Calculated properties

Crystal	Space group	System	Theory	Remark	Result
hexagonal ScAl2	P6/mmm, hexagonal	-	HSE06	-	D(E) averaged from about 0.2 eV below to about 0.2 eV above E_F 0.314 states/eV per atom; average band velocity magnitude at E_F 6.748 10⁵ m/s
monoclinic Ba2HgO2Br2 (010)	C2/m, monoclinic	d_slab = 10.6 Å	mBEEF	doubtful: it includes the strain energy of another functional's geometry	surface formation energy 0.44 J m-2
Sn2Si3	Cm	neutral Si vacancy (site 2 of 6), 30-atom cell	r2SCAN	doubtful: a label or description may not fit the structure that was computed	mean radial shift ⟨Δr⟩ of the defect's first neighbours (negative if inward) -0.460 Å
VRh8	-	(100)-oriented film, around 8 Å thick, {110} surface in the parent cubic setting	BEEF-vdW	-	D(E) averaged from about 0.2 eV below to about 0.2 eV above E_F 1.235 states/eV per atom
PbSn2Te3	Immm	(010) surface, 6.3 Å film	PBEsol	-	E_vac − E_VBM 4.07 eV
TiPtS2Se2	Pm	I substituting for Se (next to 1 Pt and 2 Ti), 1 in 8	r2SCAN+rVV10	-	cell length a 5.929 Å; b-axis length 3.575 Å; lattice parameter c 5.965 Å; doped-site bond distance d_avg, averaged over the 3 nearest neighbours 2.950 Å; relative variation of the volume per atom 2.258 %
stannite Cu2CdGeTe4	-	point defect Lu_Cd, 1 out of 4	r2SCAN	doubtful	net spin magnetisation per cell 0.481 μB; highest spin magnetic moment among all atomic sites 0.029 μB
CaCu2O4	Pmna	-	SevenNet-0+D3(BJ) (machine-learned potential)	-	bulk modulus B 79 GPa
tetragonal Cs2TaCl4I2	I4/mmm, tetragonal	-	r2SCAN	-	cell length a 7.858 Å; lattice parameter c 10.45 Å; density 4.334 g/cm³; mean NN distance 2.812 Å; mean nearest-neighbour distance of Cl 2.406 Å
hexagonal Nb2CoAl3	P63/mmc, hexagonal	-	r2SCAN-L	doubtful: it includes the strain energy of another functional's geometry	heat of formation -0.49 eV atom⁻¹
cubic TiFe7	Im-3m, cubic	neutral point defect V_Fe (next to 8 Fe), cell size N_atoms = 32	r2SCAN	doubtful	mean radial shift ⟨Δr⟩ of the defect's first neighbours (negative if inward) -0.118 Å; largest displacement of a host atom 0.118 Å
Hf2MoGe2	P4/mbm	-	SCAN	-	D(E) averaged from about 0.4 eV below to about 0.4 eV above E_F 0.307 states/eV per atom